Calculated properties

When a surface Al atom (bonded to 6 Ru and 3 Al, and to F and C of the adsorbate; 0.1 Å above the adsorbate-free surface's top heavy atom) beside reacted CF (split into C (on Al and Ru) and F (on Al and Ru)) on bare RuAl(110) surface (adsorption density 1.00 nm⁻²) is calculated with r²SCAN ΔSCF on r²SCAN+rVV10 geometries (remark: its lab check passed, but had no case like this; other products may be lower), the Al 2p3/2 relative binding energy (substrate line set to zero) is 1.18 eV, the initial-state component of the Al 2p3/2 binding energy shift with respect to the substrate line is 1.03 eV and the final-state contribution to the Al 2p3/2 core-level shift relative to the substrate peak is 0.15 eV.